First-principles data

orthorhombic intermetallic Hf3Os (#71); r²SCAN; cell volume per atom: 19.4 Å3/atom
monoclinic SnZnAg2TeSe3 (#8); r²SCAN+rVV10; cell volume per atom: 27.2 Å3/atom